Computed values

Formula, Case, Method, Remark, "E_TS(covered) − E_TS(clean), both relative to the gas phase [eV]"
the reaction HI* → H* + I* on Ru(0001) precovered with 1.3 PhEt per nm², "1.59 nm² cell, PhEt: ethylbenzene", rev-vdW-DF2, this method missed its lab check on clean surfaces' barriers; the clean surface's value is doubtful; the clean surface's cell may differ in width, 0.17
the reaction IrCp(CO)2* + O* → Ir(cyclo[CCHCHCHCH])(CO)2* + OH* on Ir(211) precovered with 7.7 O per nm², 1.82 nm² cell, RPBE//rev-vdW-DF2, the clean surface's cell may differ in width, 3.40
breakdown of HCOOH* into HCO* and OH* on an Rh(111) surface carrying a preadsorbed F layer of 9.9 atoms per nm², lateral cell area: 1.01 nm², optB88-vdW//rev-vdW-DF2, "the same calculation in rev-vdW-DF2 missed its lab check on clean surfaces' barriers; the layer rearranges into a higher form than its reference, and a lower one may exist; the clean surface's value is doubtful", 0.73
CH3OH(ads) → CH2OH(ads) + H(ads) on Mo(110) at a (CH3)3CN precoverage of 2.9 nm⁻², lateral cell area: 1.75 nm², optB88-vdW//rev-vdW-DF2, the same calculation in rev-vdW-DF2 missed its lab check on clean surfaces' barriers; the clean surface's cell may differ in width, 0.45